Computed values

At the DFT-r2SCAN level, F occupying the oxygen site in amorphous 2:1:2 In-Ga-Zn oxide (charge -1, as a fluoride ion, with two electrons trapped near it, with F bonded to Zn at 2.01 Å, In at 2.16 Å, In at 2.37 Å) (remark: a learned potential made the glass; in a larger cell the conduction band may take its electrons) shows a highest harmonic vibrational frequency of the defect atoms (host fixed) of 373 cm^-1 and a Bader partial charge on that fluorine of -0.82 e.
At the DFT (LDA) level, an antiparallel bilayer of H-WTe2 on HfS2 in AbC AcA stacking (site order bottom to top, uppercase = anion, coherently strained layers) (remark: not checked against measurements; rough, as the gap is nearly or fully closed) shows a valence band edge E<sub>v</sub> relative to the vacuum above the top surface of -5.023 eV and an E<sub>CBM</sub> − E<sub>vac</sub> (top side) of -5.050 eV.
According to r2SCAN+rVV10//rev-vdW-DF2, the dissociation of adsorbed CH<sub>3</sub>Br into adsorbed CH<sub>3</sub> and Br on Mo/N-terminated β-Mo<sub>2</sub>N(001) (remark: not checked against measurements) has a Δ<sub>r</sub>E for separately adsorbed species of -2.22 eV.
According to optB88-vdW//rev-vdW-DF2, the reaction 5 TaF5(g) + 10.16 SiHCl3(g) + 11.97 H2(g) → Ta5Si3(s) + 60/17 SiF4(g) + 3.627 SiHF3(g) + 518/17 HCl(g) (remark: this method missed its lab check, putting depositions too far uphill) has a reaction energy (electronic) of 15.59 eV, a Gibbs free energy of reaction at 200 °C and 1 bar partial pressure of each gas of 9.22 eV, a Gibbs free energy of reaction at 300 °C and 1 bar partial pressure of each gas of 7.87 eV and a Gibbs free energy of reaction at 400 °C and 1 bar partial pressure of each gas of 6.54 eV.
According to ωB97M-V//ωB97X-D3(BJ), gaseous LaH(OEt) (name: ethoxohydridolanthanum) (remark: not checked against measurements) has an AIE of 5.00 eV.
At the rev-vdW-DF2 level, the band of the antisymmetric C-H stretch of CH3 bonded to Al (4 modes per cell) at the reacting site after the step Hf-O-H* + AlMe3 → Hf-O-AlMe2* + CH4 (earlier: HfCl4 binds at O-H and loses Cl as HCl, then H2O replaces the grafted group's Cl with OH, releasing HCl (three times)) on α-cristobalite SiO<sub>2</sub>(101) surface with 4.9 single silanol groups per nm² (1.6 nm² surface cell) (remark: not checked against measurements; the product may have lower forms) shows an IR intensity per cell with the field normal to the surface of 16 km/mol.
At the HSE06 on r2SCAN geometries level, an In atom (bonded to 6 O at 2.11 to 2.29 Å) (the lower in coupling of 2 such) in amorphous oxide of In and Ga in the atomic ratio 3:1 (defect-free quenched configuration #5) (remark: such values missed their lab check, which had only other elements; a learned potential made the glass) shows a C_Q(¹¹⁵In) of 122 MHz.
At the DFT-r2SCAN level, H interstitial in 2:1:1 (In:Ga:Zn) amorphous In-Ga-Zn oxide (171-atom supercell, sample 8, E<sub>F</sub> at the CBM, referenced to ½H<sub>2</sub>) (remark: a learned potential made the glass; the activation energy is too high, to judge by measurements) shows an E<sub>f</sub> + E<sub>m</sub> (lowest formation energy, long-range migration barrier), q = +1 of -0.10 eV.